First-principles data

compound  symmetry  case  method  remark  result
Al3P2As  P63mc  -  vdW-DF2  -  volume per atom 23.0 Å³/atom
SrSnHgO2I2  Cm  -  MACE-MPA-0 (machine-learned potential)  -  bulk modulus K 28 GPa
CaCl2I2Rb2  I4/mmm  (001) biaxial strain, ε = +2%  DFT (LDA)  -  lowest zone-center optical phonon frequency (negative if imaginary) 31.77 cm^-1; average high-frequency dielectric constant 3.162; zero-frequency electronic refractive index (directional average) 1.778; optical anisotropy Δn (ne − no) 0.052
C6Si5W  C222  -  PET-OMat-S (machine-learned potential)  -  volume per atom 11.0 Å³/atom
RhRu  I4_1/amd  -  DFT-PBEsol  -  intrinsic resistivity at 300 K 8.9 μΩ cm
AgGe2Zr  P4/nmm  -  DFT-PBEsol  -  heat of formation -0.47 eV/atom
Ga3AlN2Sb2  Cm  -  PET-OMAD-S (machine-learned potential)  -  volume per atom 19.8 Å³/atom
AgLa2Pt4Zn3  C222  -  PET-MAD-S 1.6 (machine-learned potential)  -  volume per atom 19.7 Å³/atom
Hf3Mo2Pd  P4/mmm  -  DFT-HSE06  -  theoretical band-gap energy 0.00 eV
HfTe  Pnma  -  DFT-HSE06  -  heat of formation -0.80 eV/atom
ordered Sc2Sn0.5Si0.5O2  Cmmm  -  MACE-MPA-0 (machine-learned potential)  -  volume per atom 16.6 Å³/atom
AlLaZn  Imm2  (001) biaxial strain, ε = +1%  DFT-PBEsol  -  density of states within about 0.2 eV of the Fermi energy 0.474 states/eV per atom; E(ε) − E(0) 1.428 meV atom⁻¹; direction-averaged in-plane stress σip (positive for tension) 1.108 GPa
RbIBr2 (rubidium dibromoiodate)  R-3m  with the lattice vectors of KIBr2  DFT-r2SCAN  -  average nearest-neighbor distance 2.860 Å; mean bond length between the Rb site and its 6 nearest neighbours 3.332 Å
Ba2O5Sc2  C2/m  -  DFT (LDA)  doubtful: it includes the strain energy of another functional's geometry  heat of formation -3.49 eV/atom
AgBaP  P-6m2  uniaxial ε_[0001] = -4.5%, ε⊥ = 0  DFT-PBEsol  -  E(ε) − E(0) 15.95 meV atom⁻¹; uniaxial stress (tension positive) -4.562 GPa
BaCu2Se2SiTe2  C2  -  PET-OMat-S (machine-learned potential)  without LO-TO splitting  maximum zone-center phonon frequency (no LO-TO splitting) 387 cm^-1
TiNbSi3C5  P3m1  -  MS2  -  density of states within about 0.2 eV of the Fermi energy 0.393 states/eV per atom
Ge6TaW2  C222  -  r2SCAN+SOC  -  theoretical band-gap energy 0.00 eV
CInScTi2  P4/mmm  -  DFT-PBEsol  -  intrinsic resistivity at 300 K 37.7 μΩ cm
Ti2Ru3PtAl2  I-4m2  -  DFT (LDA)  -  density of states within about 0.2 eV of the Fermi energy 0.087 states/eV per atom
Ge3O4  P2_1/c  -0.75% uniaxial deformation along [001]  rVV10  -  E(ε) − E(0) 0.291 meV atom⁻¹; uniaxial stress (tension positive) -0.865 GPa
Ga2InN3  Imm2  -  DFT-r2SCAN  without LO-TO splitting  maximum zone-center phonon frequency (no LO-TO splitting) 665 cm^-1
BaSe6Ta2  P-31m  -  DFT-HSE06  -  theoretical Eg^dir 1.781 eV
KRbSe2Zn  Ima2  -  MACE-MPA-0+D3(BJ) (machine-learned potential)  -  aggregate shear-wave velocity VS 1.444 km/s; elastic-constant Debye temperature TD 155.7 K